1. clean (1̄11) surface of monoclinic HfO₂, one impact of a neutral 25 eV He atom, incidence ⊥ surface, O 0.80 Å off the incident axis at depth 1.2 Å, Hf 1.59 Å off it at depth 1.2 Å, slab T = 0 K, depth from the top host atom (+ below, − above): r²SCAN molecular dynamics (remark: the total energy wasn't well conserved; one trajectory, not a mean) kinetic energy of the projectile (at 0.4 fs) 25.00 eV, kinetic energy of the projectile (at 2.2 fs) 24.96 eV, kinetic energy of the projectile (at 4.1 fs) 24.66 eV, kinetic energy of the projectile (at 6 fs) 22.58 eV, kinetic energy of the projectile (at 8.1 fs) 15.22 eV, kinetic energy of the projectile (at 10.7 fs) 13.92 eV
2. GaN(0001) with three Cl for every four top Ga atoms, one impact of a neutral 15 eV Ar atom, θ = 0°, impact point 0.1 Å from the topmost atom, Cl, trajectory 0.13 Å from Cl sitting 2.1 Å above the top and 0.40 Å from top-level Ga, T = 0 K, depth measured downward from the host's top atom, negative above it: r²SCAN molecular dynamics (remark: the total energy wasn't well conserved; one trajectory, not a mean) kinetic energy of the projectile (at 1.3 fs) 15.02 eV, kinetic energy of the projectile (at 8.9 fs) 14.95 eV, kinetic energy of the projectile (at 16.6 fs) 13.97 eV, kinetic energy of the projectile (at 25.1 fs) 7.92 eV, kinetic energy of the projectile (at 29.7 fs) 3.23 eV, kinetic energy of the projectile (at 54.2 fs) 1.20 eV
3. freestanding 1LG, one impact of a neutral 5 eV Cl atom, incident along the normal, aimed at a point 0.1 Å from the highest C atom, on a line that passes 0.10 Å from C at the top and 1.36 Å from C at the top, slab at 0 K, depths below the host's highest atom, negative above it: r²SCAN molecular dynamics (remark: one trajectory, not a mean) kinetic energy of the projectile (at 104.2 fs) 1.04 eV
4. amorphous SiO2 with 1.4 free OH per nm², one impact of a neutral 50 eV Ar atom, incident at 55° from the normal, on a line that passes 1.36 Å from O 3.6 Å below the top and 1.60 Å from O 4.2 Å below the top, slab at 0 K, depths below the host's highest atom, negative above it: r²SCAN molecular dynamics (remark: the total energy wasn't well conserved; one trajectory, not a mean; a learned potential made the glass) kinetic energy of the projectile (at 508.3 fs) 0.50 eV
5. Cl/Si(100) at a coverage of 10.2 atoms/nm² (starting from the clean p(2×2) buckled-dimer surface), one impact of a neutral 15 eV Ar atom, θ = 0°, impact point 0.1 Å from the uppermost Si atom, impact parameter 1.85 Å to an Cl at +1.0 Å and 0.10 Å to an Si at 0 Å relative to the top, T_s = 0 K, depth positive below the highest host atom, negative above: r²SCAN molecular dynamics (remark: one trajectory, not a mean) kinetic energy of the projectile (at 1.3 fs) 15.02 eV, kinetic energy of the projectile (at 8.9 fs) 14.91 eV, kinetic energy of the projectile (at 16.7 fs) 14.04 eV, kinetic energy of the projectile (at 24.9 fs) 10.43 eV, kinetic energy of the projectile (at 35.9 fs) 2.50 eV, kinetic energy of the projectile (at 38.4 fs) 1.22 eV
6. (100)-oriented Si₀.₅Ge₀.₅ (2×1 surface reconstruction, termination of 1 Cl/dimer atom), one impact of a neutral 15 eV Ar atom, θ = 0°, impact point 0.1 Å from the uppermost Si atom, impact parameter 0.64 Å to an Cl at +1.9 Å and 0.10 Å to an Si at 0 Å relative to the top, T_s = 0 K, depth positive below the highest host atom, negative above: r²SCAN molecular dynamics (remark: one trajectory, not a mean) kinetic energy of the projectile (at 1.3 fs) 15.01 eV, kinetic energy of the projectile (at 8.9 fs) 14.94 eV, kinetic energy of the projectile (at 16.6 fs) 14.06 eV, kinetic energy of the projectile (at 25 fs) 8.95 eV, kinetic energy of the projectile (at 29.2 fs) 5.13 eV, kinetic energy of the projectile (at 40.7 fs) 2.16 eV
7. clean (111)-oriented copper surface, one impact of a neutral 5 eV F atom, perpendicular impact on a slab at 0 K, lateral offsets of 0.71 and 1.90 Å from two uppermost Cu atoms, depth positive below the highest host atom and negative above: r²SCAN molecular dynamics (remark: the total energy wasn't well conserved; one trajectory, not a mean) kinetic energy of the projectile (at 1.1 fs) 6.96 eV, kinetic energy of the projectile (at 8.3 fs) 8.15 eV, kinetic energy of the projectile (at 15.1 fs) 8.04 eV, kinetic energy of the projectile (at 21 fs) 2.41 eV, kinetic energy of the projectile (at 25.5 fs) 3.73 eV, kinetic energy of the projectile (at 35 fs) 4.42 eV
8. α-Al₂O₃(0001) hydroxylated to 15.3 bridging OH per nm², one impact of a neutral 25 eV Ar atom, incident along the surface normal, on a trajectory passing 1.44 Å from the H atom 0.8 Å above the top and 0.95 Å from the O atom at the top, substrate at 0 K, at the moment of maximum force on the projectile: r²SCAN molecular dynamics (remark: the total energy wasn't well conserved; one trajectory, not a mean) kinetic energy of the projectile 15.10 eV
9. clean amorphous InGaZnO₄ surface, one impact of a neutral 25 eV Cl atom, incidence ⊥ surface, O 0.86 Å off the incident axis at depth 2.0 Å, Zn 1.02 Å off it at depth 2.0 Å, slab T = 0 K, depth from the top host atom (+ below, − above): r²SCAN molecular dynamics (remark: one trajectory, not a mean; a learned potential made the glass) kinetic energy of the projectile (at 0.8 fs) 25.19 eV, kinetic energy of the projectile (at 6.1 fs) 25.37 eV, kinetic energy of the projectile (at 11.5 fs) 25.74 eV, kinetic energy of the projectile (at 16.8 fs) 25.20 eV, kinetic energy of the projectile (at 22.5 fs) 16.69 eV, kinetic energy of the projectile (at 25.6 fs) 9.27 eV
10. rearranged form of amorphous Si3N4 with F and NH, one impact of a neutral 25 eV H atom, incident along the normal, aimed at a point 0.1 Å from the highest Si atom, on a line that passes 0.69 Å from F 0.6 Å above the top and 0.10 Å from Si 0.8 Å below the top, slab at 0 K, depths below the host's highest atom, negative above it: r²SCAN molecular dynamics (remark: one trajectory, not a mean; a learned potential made the glass) kinetic energy of the projectile (at 6.1 fs) 14.83 eV, kinetic energy of the projectile (at 7.1 fs) 20.52 eV, kinetic energy of the projectile (at 9.1 fs) 21.06 eV, kinetic energy of the projectile (at 11.8 fs) 4.16 eV, kinetic energy of the projectile (at 14.9 fs) 20.98 eV, kinetic energy of the projectile (at 16.9 fs) 21.51 eV